Calculated properties

Q: What does r2SCAN give for Y10FeCd3 in P63/mmc?
A: The iron electric field gradient (Vzz) is 2.42 ×10²¹ V/m², the asymmetry parameter of the electric field gradient at Fe is 0.00, the cadmium electric field gradient (Vzz) is -4.61 ×10²¹ V/m² and the asymmetry parameter of the electric field gradient at Cd is 0.59.

Task: estimate the r2SCAN result for Cs4GeO4 in P-1.
Answer: germanium electric field gradient (Vzz) -1.43 ×10²¹ V/m², asymmetry parameter of the electric field gradient at Ge 0.35, magnitude of CQ(Ge) 6.79 MHz and highest nuclear quadrupole resonance frequency of germanium 1.12 MHz

Q: What does r2SCAN give for Ho(CH3ON)2(HCO2)3 in C2?
A: The nitrogen electric field gradient (Vzz) is -5.32 ×10²¹ V/m², the asymmetry parameter of the electric field gradient at N is 0.25, the magnitude of CQ(N) is 2.63 MHz and the highest nuclear quadrupole resonance frequency of nitrogen is 2.14 MHz.

Q: What does r2SCAN+rVV10 give for ScAlSe3 in Pnma?
A: The scandium electric field gradient (Vzz) is 1.07 ×10²¹ V/m², the asymmetry parameter of the electric field gradient at Sc is 0.15, the magnitude of CQ(Sc) is 5.70 MHz, the highest nuclear quadrupole resonance frequency of scandium is 1.22 MHz, the aluminum electric field gradient (Vzz) is -0.47 ×10²¹ V/m² and the asymmetry parameter of the electric field gradient at Al is 0.76.

Q: What does r2SCAN give for CaRh3Zn2 in P6/mmm?
A: The zinc electric field gradient (Vzz) is -7.72 ×10²¹ V/m², the asymmetry parameter of the electric field gradient at Zn is 0.00, the magnitude of CQ(Zn) is 22.8 MHz and the highest nuclear quadrupole resonance frequency of zinc is 6.83 MHz.

Task: estimate the r2SCAN+rVV10 result for RbLaMgCl6 in P-31c.
Answer: rubidium electric field gradient (Vzz) -0.61 ×10²¹ V/m², asymmetry parameter of the electric field gradient at Rb 0.00, magnitude of CQ(Rb) 1.96 MHz, highest nuclear quadrupole resonance frequency of rubidium 0.982 MHz, lanthanum electric field gradient (Vzz) 5.55 ×10²¹ V/m² and asymmetry parameter of the electric field gradient at La 0.00

Q: What does r2SCAN give for La3CoIn in P63/mmc?
A: The lanthanum electric field gradient (Vzz) is 4.32 ×10²¹ V/m², the asymmetry parameter of the electric field gradient at La is 0.40, the magnitude of CQ(La) is 21.5 MHz, the highest nuclear quadrupole resonance frequency of lanthanum is 4.54 MHz, the cobalt electric field gradient (Vzz) is -4.86 ×10²¹ V/m² and the asymmetry parameter of the electric field gradient at Co is 0.00.

Q: What does r2SCAN+rVV10 give for C16H22O10Pb2 in P-1?
A: The lead electric field gradient (Vzz) is -26.3 ×10²¹ V/m² and the asymmetry parameter of the electric field gradient at Pb is 0.51.

Task: estimate the r2SCAN+U result for KFeCl3 in Pnma.
Answer: potassium electric field gradient (Vzz) 0.97 ×10²¹ V/m², asymmetry parameter of the electric field gradient at K 0.83, magnitude of CQ(K) 1.42 MHz, highest nuclear quadrupole resonance frequency of potassium 0.787 MHz, iron electric field gradient (Vzz) 16.2 ×10²¹ V/m² and asymmetry parameter of the electric field gradient at Fe 0.16

Task: estimate the r2SCAN result for Ca2PdZn2P3 in P63/mmc.
Answer: calcium electric field gradient (Vzz) -0.44 ×10²¹ V/m², asymmetry parameter of the electric field gradient at Ca 0.00, magnitude of CQ(Ca) 0.435 MHz, highest nuclear quadrupole resonance frequency of calcium 0.093 MHz, zinc electric field gradient (Vzz) 0.93 ×10²¹ V/m² and asymmetry parameter of the electric field gradient at Zn 0.00

Task: estimate the r2SCAN result for Fe2Rh4ZnAl in P4/mmm.
Answer: aluminum electric field gradient (Vzz) -0.03 ×10²¹ V/m²

Q: What does r2SCAN+rVV10 give for La3GeN in P4/mbm?
A: The germanium electric field gradient (Vzz) is 6.94 ×10²¹ V/m², the asymmetry parameter of the electric field gradient at Ge is 0.14, the magnitude of CQ(Ge) is 32.9 MHz, the highest nuclear quadrupole resonance frequency of germanium is 5.48 MHz, the nitrogen electric field gradient (Vzz) is 0.88 ×10²¹ V/m² and the asymmetry parameter of the electric field gradient at N is 0.00.

Task: estimate the r2SCAN result for TiWRh6 in P4/mmm.
Answer: titanium electric field gradient (Vzz) -0.23 ×10²¹ V/m², asymmetry parameter of the electric field gradient at Ti 0.00, magnitude of CQ(Ti) 1.38 MHz, highest nuclear quadrupole resonance frequency of titanium 0.296 MHz, tungsten electric field gradient (Vzz) 1.26 ×10²¹ V/m² and asymmetry parameter of the electric field gradient at W 0.00

Task: estimate the r2SCAN result for YbCuBi in P63mc.
Answer: copper electric field gradient (Vzz) 0.73 ×10²¹ V/m², asymmetry parameter of the electric field gradient at Cu 0.00, magnitude of CQ(Cu) 3.90 MHz, highest nuclear quadrupole resonance frequency of copper 1.95 MHz, bismuth electric field gradient (Vzz) 3.25 ×10²¹ V/m² and asymmetry parameter of the electric field gradient at Bi 0.00

Q: What does r2SCAN+rVV10 give for C7H8CdN4O5S in P21?
A: The cadmium electric field gradient (Vzz) is -7.17 ×10²¹ V/m², the asymmetry parameter of the electric field gradient at Cd is 0.36, the sulfur electric field gradient (Vzz) is -2.11 ×10²¹ V/m², the asymmetry parameter of the electric field gradient at S is 0.49, the magnitude of CQ(S) is 3.54 MHz and the highest nuclear quadrupole resonance frequency of sulfur is 1.84 MHz.

Q: What does r2SCAN+U give for LiHf2VF11 in C2/m?
A: The lithium electric field gradient (Vzz) is -0.198 ×10²¹ V/m², the asymmetry parameter of the electric field gradient at Li is 0.77, the magnitude of CQ(Li) is 0.191 MHz, the highest nuclear quadrupole resonance frequency of lithium is 0.105 MHz, the hafnium electric field gradient (Vzz) is 19.3 ×10²¹ V/m² and the asymmetry parameter of the electric field gradient at Hf is 0.31.

Task: estimate the r2SCAN result for CaAg5F8 in I-4.
Answer: calcium electric field gradient (Vzz) 2.99 ×10²¹ V/m², asymmetry parameter of the electric field gradient at Ca 0.00, magnitude of CQ(Ca) 2.95 MHz and highest nuclear quadrupole resonance frequency of calcium 0.632 MHz

Task: estimate the r2SCAN result for TaV2C2 in R-3m.
Answer: tantalum electric field gradient (Vzz) -3.29 ×10²¹ V/m², asymmetry parameter of the electric field gradient at Ta 0.00, magnitude of CQ(Ta) 252 MHz, highest nuclear quadrupole resonance frequency of tantalum 54.1 MHz, vanadium electric field gradient (Vzz) -1.36 ×10²¹ V/m² and asymmetry parameter of the electric field gradient at V 0.00

Task: estimate the r2SCAN+rVV10 result for BaSr2Bi2 in P-3m1.
Answer: barium electric field gradient (Vzz) 1.89 ×10²¹ V/m², asymmetry parameter of the electric field gradient at Ba 0.00, magnitude of CQ(Ba) 10.8 MHz, highest nuclear quadrupole resonance frequency of barium 5.40 MHz, strontium electric field gradient (Vzz) 2.00 ×10²¹ V/m² and asymmetry parameter of the electric field gradient at Sr 0.00

Task: estimate the r2SCAN result for Fe2Ge in P-3m1.
Answer: germanium electric field gradient (Vzz) 3.76 ×10²¹ V/m², asymmetry parameter of the electric field gradient at Ge 0.00, magnitude of CQ(Ge) 17.8 MHz and highest nuclear quadrupole resonance frequency of germanium 2.97 MHz

Q: What does r2SCAN+rVV10 give for MgCdSeS in P3m1?
A: The magnesium electric field gradient (Vzz) is -0.18 ×10²¹ V/m², the asymmetry parameter of the electric field gradient at Mg is 0.00, the magnitude of CQ(Mg) is 0.865 MHz, the highest nuclear quadrupole resonance frequency of magnesium is 0.260 MHz, the cadmium electric field gradient (Vzz) is 0.77 ×10²¹ V/m² and the asymmetry parameter of the electric field gradient at Cd is 0.00.

Q: What does r2SCAN give for CoNi3As2 in Ibam?
A: The cobalt electric field gradient (Vzz) is 0.45 ×10²¹ V/m², the asymmetry parameter of the electric field gradient at Co is 0.90, the magnitude of CQ(Co) is 4.52 MHz, the highest nuclear quadrupole resonance frequency of cobalt is 0.884 MHz, the arsenic electric field gradient (Vzz) is -8.55 ×10²¹ V/m² and the asymmetry parameter of the electric field gradient at As is 0.13.

Task: estimate the r2SCAN+rVV10 result for BaCaCuTe3 in Cmcm.
Answer: barium electric field gradient (Vzz) -3.10 ×10²¹ V/m², asymmetry parameter of the electric field gradient at Ba 0.71, magnitude of CQ(Ba) 17.7 MHz, highest nuclear quadrupole resonance frequency of barium 9.56 MHz, calcium electric field gradient (Vzz) -0.36 ×10²¹ V/m² and asymmetry parameter of the electric field gradient at Ca 0.36

Q: What does r2SCAN+U give for CoFeAm2O6 in P21/c?
A: The cobalt electric field gradient (Vzz) is -1.55 ×10²¹ V/m², the asymmetry parameter of the electric field gradient at Co is 0.51, the magnitude of CQ(Co) is 15.8 MHz, the highest nuclear quadrupole resonance frequency of cobalt is 3.29 MHz, the iron electric field gradient (Vzz) is 0.87 ×10²¹ V/m² and the asymmetry parameter of the electric field gradient at Fe is 0.83.

Q: What does r2SCAN give for Sr2Zn2SnSi in P-6m2?
A: The strontium electric field gradient (Vzz) is -0.58 ×10²¹ V/m², the asymmetry parameter of the electric field gradient at Sr is 0.00, the magnitude of CQ(Sr) is 4.31 MHz, the highest nuclear quadrupole resonance frequency of strontium is 0.718 MHz, the silicon electric field gradient (Vzz) is -1.80 ×10²¹ V/m² and the asymmetry parameter of the electric field gradient at Si is 0.00.

Q: What does r2SCAN give for YRuAl in Pnma?
A: The yttrium electric field gradient (Vzz) is 2.83 ×10²¹ V/m², the asymmetry parameter of the electric field gradient at Y is 0.69, the ruthenium electric field gradient (Vzz) is -5.40 ×10²¹ V/m², the asymmetry parameter of the electric field gradient at Ru is 0.38, the magnitude of CQ(Ru) is 60.1 MHz and the highest nuclear quadrupole resonance frequency of ruthenium is 17.6 MHz.

Q: What does r2SCAN give for Ag4Zn2Al5 in C2/m?
A: The zinc electric field gradient (Vzz) is 1.93 ×10²¹ V/m², the asymmetry parameter of the electric field gradient at Zn is 0.36, the magnitude of CQ(Zn) is 5.70 MHz and the highest nuclear quadrupole resonance frequency of zinc is 1.67 MHz.

Q: What does r2SCAN give for Sr2Zn4SnSi3 in P-4m2?
A: The strontium electric field gradient (Vzz) is 2.61 ×10²¹ V/m², the asymmetry parameter of the electric field gradient at Sr is 0.03, the magnitude of CQ(Sr) is 19.3 MHz, the highest nuclear quadrupole resonance frequency of strontium is 3.21 MHz, the tin electric field gradient (Vzz) is -19.5 ×10²¹ V/m² and the asymmetry parameter of the electric field gradient at Sn is 0.00.

Q: What does r2SCAN+rVV10 give for Cs3SbBr6 in P42/m?
A: The antimony electric field gradient (Vzz) is -2.23 ×10²¹ V/m², the asymmetry parameter of the electric field gradient at Sb is 0.06, the magnitude of CQ(Sb) is 29.3 MHz and the highest nuclear quadrupole resonance frequency of antimony is 8.79 MHz.

Q: What does r2SCAN+rVV10 give for K2Hg2CdTe4 in C2/m?
A: The potassium electric field gradient (Vzz) is -0.194 ×10²¹ V/m², the asymmetry parameter of the electric field gradient at K is 0.54, the magnitude of CQ(K) is 0.283 MHz, the highest nuclear quadrupole resonance frequency of potassium is 0.148 MHz, the cadmium electric field gradient (Vzz) is 17.2 ×10²¹ V/m² and the asymmetry parameter of the electric field gradient at Cd is 0.08.

Task: estimate the r2SCAN+rVV10 result for C14H13BrF4N2O in P-1.
Answer: oxygen electric field gradient (Vzz) 15.5 ×10²¹ V/m², asymmetry parameter of the electric field gradient at O 0.42, magnitude of CQ(O) 9.58 MHz, highest nuclear quadrupole resonance frequency of oxygen 2.78 MHz, bromine electric field gradient (Vzz) 86.2 ×10²¹ V/m² and asymmetry parameter of the electric field gradient at Br 0.08

Task: estimate the r2SCAN+U result for Ba2BiFeO5 in Cmc21.
Answer: bismuth electric field gradient (Vzz) -60.2 ×10²¹ V/m², asymmetry parameter of the electric field gradient at Bi 0.18, magnitude of CQ(Bi) 615 MHz, highest nuclear quadrupole resonance frequency of bismuth 102 MHz, iron electric field gradient (Vzz) 7.34 ×10²¹ V/m² and asymmetry parameter of the electric field gradient at Fe 0.63